DFT-r2SCAN gives TlMg4Te30O65 (#1) a magnetic moment of 0.00 μB/atom.